r2SCAN on HSE06 geometries run on low quartz (silicon dioxide), Sn(Si)–Hf(Si) complex, charge -1, spin 1/2, about C1 symmetry, nucleus: O with 1 Si at 1.59 Å and 1 Sn at 2.06 Å, 2.06 Å from the atom with the most spin (remark: a lower, rearranged state exists; in a test radical the isotropic part was over 25% off the all-electron value) finished: isotropic ¹⁷O hyperfine coupling a = -102 MHz, axial ¹⁷O hyperfine coupling b (A∥ = a + 2b) = -28.9 MHz
r2SCAN+rVV10//rev-vdW-DF2 run on the reaction Ni(Me-amd)2* → Ni(Me-amd)* + Me-amd* on Al/Ni-terminated NiAl(110) precovered with 4.9 CN per nm², 1.64 nm² cell, Me-amd: N,N'-dimethylacetamidinate (remark: this method puts whole depositions too far uphill) finished: reaction energy (each species adsorbed separately) = -1.25 eV
DFT-HSE06 run on monoclinic zirconium oxide, Cl(O) defect, 3-fold Zr-coordinated O site, mean distance 2.09 Å, total magnetic moment 0 μB for q = +1 and 1 μB for q = 0 (remark: the host also self-traps holes; such values missed their lab check) finished: emission width at 0 K (hole capture at charge 0) = 0.53 eV
DFT-r2SCAN run on W substituting for Al at the coincidence interface of Al-terminated θ-CuAl2(001) with Ti(0001), one solute atom per 1.08 nm², matched at 3:15 surface cells, rotated by 15°, Ti strained by 0.1% and -3.6% (remark: this method missed its lab check; an idealized interface, with no sites tried inside the Ti; the partner has distorted; the host has moments that may be an artifact; the interface was relaxed in a higher electronic state; the conductor would break within itself first; the fracture surfaces are metastable) finished: Rice-Wang change in the work of separation per solute atom (negative if embrittling) (solute on the Ti fracture surface) = 2.38 eV, change in the work of separation per area (solute on the Ti fracture surface) = 0.35 J/m²
r2SCAN ΔSCF run on amorphous In-Ga-Zn oxide (In:Ga:Zn = 4:2:3), Zn atom (with a share of the trapped electrons; neighbours O at 1.91, 1.98 and 2.33 Å; nearest metal Ga at 2.50 Å; 1.72 Å from the defect) at an O vacancy (charge 0; the missing O was bonded to 1 In, 1 Ga and 2 Zn; nearest metals Ga at 1.5 Å, Zn at 1.7 Å, Zn at 2.1 Å, In at 2.4 Å and Zn at 3.4 Å) (remark: not checked against measurements; a learned potential made the glass) finished: core-level Zn 2p binding-energy shift (relative to its element's mean in the defect-free film) = 0.40 eV
r2SCAN with half a core hole run on amorphous gallium-zinc oxide (1:1 Ga:Zn), O atom (of a hydroxyl; neighbours Ga at 1.83 Å (which has 4 O), Zn at 2.00 Å (4 O); H at 1.035 Å; 1.04 Å from the defect) at interstitial H (charge +1; as a hydroxyl; nearest metals Ga at 2.3 Å, Zn at 2.3 Å, Ga at 2.4 Å, Ga at 2.6 Å and Zn at 2.8 Å) (remark: such values missed their lab check; a learned potential made the glass) finished: shift of the onset of the O K-edge absorption (relative to the same atom without the defect) = 1.88 eV, shift of the centroid of the O K-edge absorption (relative to the same atom without the defect) = 1.33 eV
rev-vdW-DF2 run on a bilayer of α-In2Se3-type Al2Se3 (fourfold side down) on α-In2Se3-type Al2Se3 (fourfold side up) sliding from AcBbA BaAcB to AcBbA CbBaC stacking, sites lettered from the bottom, anions in capitals (remark: not checked against measurements; sensitive to the choice of valence shells) finished: interlayer binding energy (in AcBbA CbBaC stacking) = 16.49 meV/Å², peak interlayer shear stress (out of AcBbA CbBaC stacking) = 296 MPa
DFT-r2SCAN run on diamond (carbon), Zr(C) defect, total spin moment of 0 μB in the 0 charge state and 1 μB in the -1 charge state (remark: such barriers missed their lab check, and real ones can be far lower) finished: classical capture barrier from the configuration-coordinate curves (electron capture at charge 0) = 0.11 eV
HSE06 ΔSCF on r2SCAN+rVV10 geometries run on Cu₂O(111) (clean surface), O atom (bonded to H and C; donating an H bond to O) of intact adsorbed hexafluoroacetylacetone (enol), surface coverage 0.81 nm⁻² (remark: its lab check passed, but had no case like this; another termination may be more stable; the surface is metastable, as it has a lower form; includes a rearrangement of the slab; at best metastable, as a reacted form is lower) finished: core-level O 1s binding energy (from the vacuum level of the adsorbate-free surface, calibrated to one measured line) = 537.66 eV, core-level O 1s binding-energy shift (relative to the substrate's own line) = 1.99 eV
RPBE on r2SCAN+rVV10 geometries run on a shorted capacitor of wurtzite Al0.67Sc0.33N (0001) between Mo(110) electrodes, 8 cation planes thick, ordered alloy with zigzag chains of the rarer cation, bcc Mo strained to fit the film, abrupt single-domain model, with 1/3 H added for each outermost cation at its top interface (remark: not checked against measurements) finished: difference between the polarities in the two interfaces' mean electron barrier (polarized up minus down) = -0.01 eV, energy difference between the polarities (polarized up minus down) = -0.31 J/m²
DD-r2SCAN run on zinc-blende GaP (F-43m), N on P's site next to a vacancy of Ga, in its lowest form at each charge (remark: not checked against measurements) finished: relaxation volume (charge -3, Fermi level at the valence band top) = -24.0 Å³, relaxation volume (charge -3, Fermi level at the conduction band bottom) = -15.4 Å³, slope of the formation energy with tensile biaxial strain in the (001) plane (charge -3, Fermi level at the valence band top) = 156 meV/%, slope of the formation energy with tensile strain under uniaxial stress along [110] (charge -3, Fermi level at the valence band top, minimum over orientations) = 53 meV/%, slope of the formation energy with tensile strain under uniaxial stress along [110] (charge -3, Fermi level at the valence band top, maximum over orientations) = 100 meV/%
HSE06 ΔSCF on r2SCAN geometries run on amorphous gallium-zinc oxide (5:1 Ga:Zn), O atom (neighbours Ga at 1.85 Å (which has 4 O), Ga at 1.94 Å (5 O), Zn at 2.08 Å (4 O); 2.45 Å from the defect) at interstitial H (charge -1; as H on metal; nearest metals Ga at 1.6 Å, Zn at 1.9 Å, Ga at 3.0 Å, Ga at 3.2 Å and Ga at 3.2 Å) (remark: not checked against measurements; a learned potential made the glass; usually not the lowest form at this charge; without the cell's charged background, about 0.2 eV higher per unit of positive charge) finished: core-level O 1s binding-energy shift (relative to its element's mean in the defect-free film) = -0.64 eV
RPBE//rev-vdW-DF2 run on reaction Rh(MeCp)* → Rh(cyclo[C(CH2)CHCHCHCH])* + H* on Rh(211) precovered with 5.6 O per nm², surface cell area 1.07 nm² (remark: this method puts whole depositions too far uphill; the search may have missed a lower arrangement of the layer) finished: reaction energy (each species adsorbed separately) = 0.06 eV
DD-PBE0 on HSE06 geometries run on ferroelectric orthorhombic hafnium dioxide, Ta(Hf)–Al(Hf) complex, charge +1, spin 1/2, about C1 symmetry, nucleus: Hf with 7 O at 2.04 to 2.26 Å, 3.68 Å from the atom with the most spin (remark: the electron may be partly the host's own) finished: net spin on the atom (in its Voronoi cell) = -0.001 electrons
optB86b-vdW on r2SCAN geometries run on zirconium disilicide (Cmcm), Ge(Zr) defect, element-rich limits at μi = μi(pure element) or where a vacancy formation energy reaches zero, other compounds neglected (remark: not checked against measurements) finished: solution energy (Zr-rich, Ge from bulk Ge) = 4.23 eV, solution energy (Si-rich, Ge from bulk Ge) = 2.22 eV
LAK on r2SCAN geometries run on amorphous indium-gallium oxide (2:1 In:Ga), O atom (bonded to 2 In and 1 Ga at 1.88 to 2.15 Å), defect-free quenched configuration #6 (remark: such values missed their lab check; a learned potential made the glass) finished: quadrupole coupling C_Q of ¹⁷O = 2.95 MHz
rev-vdW-DF2 run on clean Si(001)-(2×1) surface, band of the rock of GeH3 bonded to Ge (2 modes per cell) at the reacting site after the step GeH4(g) → GeH3* + H* (at neighbouring atoms of two dimers in one row (bare Si and bare Ge)), cell area 2.4 nm² (remark: not checked against measurements; the product may have lower forms) finished: infrared intensity (per cell, field normal to the surface) = 0.6 km/mol
PBEsol ΔSCF on HSE06 geometries run on Al₂O₃ on (0001) Al₀.₂₅Ga₀.₇₅N, Al atom (bonded to 1 H at 1.73 Å and 4 N at 1.93 to 1.99 Å; bonded to the added H; 4.2 Å into the Al0.25Ga0.75N from the interface at the N face (000-1) of Al0.25Ga0.75N) at interstitial H (charge -1; 4.8 Å into the Al0.25Ga0.75N from the interface at the N face (000-1) of Al0.25Ga0.75N) in a stack (remark: atoms' shifts narrowly missed their lab check; one small model of the interface; the glass has partly ordered; the frozen core made Al's shifts 12% off in test molecules) finished: core-level Al 2p binding-energy shift (relative to the mean line inside the Al0.25Ga0.75N without the defect) = -0.61 eV, initial-state part of the Al 2p shift (relative to the mean line inside the Al0.25Ga0.75N without the defect) = -0.54 eV, final-state (screening) part of the Al 2p shift (relative to the mean line inside the Al0.25Ga0.75N without the defect) = -0.07 eV
r2SCAN+rVV10 run on initially bare rutile TiO2(110), after replacing 1.7 O per nm² by S, reaction O(surface) + H2S(g) → S(surface) + H2O(g), 1.15 nm² cell (remark: not checked against measurements; sensitive to the slab's thickness) finished: mean reaction energy (from zero up to this coverage) = 0.68 eV, mean reaction energy (from 0.9 per nm² up to this coverage) = 0.68 eV
DFT-r2SCAN run on amorphous indium-zinc oxide (1:2 In:Zn), In atom (bonded to 5 O; 3.25 Å from the defect) at an O vacancy holding one H (charge +1; as H on metal; the missing O was bonded to 2 In and 1 Zn; nearest metals Zn at 1.8 Å, In at 2.0 Å, In at 2.3 Å, In at 3.2 Å and Zn at 3.5 Å) (remark: not checked against measurements; a learned potential made the glass; without the cell's charged background, about 0.2 eV higher per unit of positive charge; with the core hole its sign may differ) finished: initial-state In 1s binding-energy shift (relative to its element's mean in the defect-free film) = -0.12 eV, initial-state In 1s binding-energy shift (relative to the same atom without the defect) = -0.14 eV
r2SCAN molecular dynamics run on β-Si₃N₄(101̄0), initially bare, with 2 N replaced by 3 O at 3.0 per nm², recoil ejection of Si from the surface, outward normal kick of 22.08 eV, Si site with 1 Si-N and 3 Si-O bonds to the surface, 1.04 Å down from the uppermost atom, 1.32 nm² surface cell at 0 K, one trajectory finished: gain in potential energy (at 4.48 fs) = 3.26 eV, gain in potential energy (at 9.55 fs) = 6.96 eV, gain in potential energy (at 14.19 fs) = 8.29 eV, gain in potential energy (at 20.14 fs) = 10.01 eV, gain in potential energy (at 26.73 fs) = 12.38 eV, gain in potential energy (at 33.18 fs) = 14.31 eV
PBEsol + harmonic transition-state theory on rescaled r2SCAN geometries and vibrations run on Ti₂CN (I4₁/amd), H interstitial migration, direction of most rapid transport [001], excluding tunnelling effects (remark: not checked against measurements; most of the impurity would be trapped at vacancies, so a measured diffusivity would be lower) finished: log10 of the diffusivity in m²/s (100 °C) = -11.1, activation energy of diffusion (Arrhenius slope at 400 °C) = 0.34 eV
DFT-HSE06 run on gallium(III) nitride, V(Ga)–Si(Ga) complex, total spin moment of 2 μB in the 0 charge state and 1 μB in the -1 charge state (remark: the spin is unsure; other motions may carry the capture; the carrier moves to other atoms on the way, and a lower barrier may exist; the carrier changes its orbital on the way; such barriers missed their lab check, and real ones can be far lower) finished: Marcus capture barrier (hole capture at charge -1) = 0.41 eV
HSE06 on r2SCAN geometries run on extra Mn atom in organosilicate glass (SiCOH) with CH₂ as a quarter of its bridges, net charge 0, mean of per-cell minimum-energy sites (remark: not checked against measurements; the glass is a bond-switching model) finished: solution energy (against a free Mn atom) = -0.74 eV